Calculated properties

formula, space group, system, functional, computed E_gap [eV]
Si6Ge5C, Cm, +3.6% shear strain between [001] and [010], r²SCAN, 0.34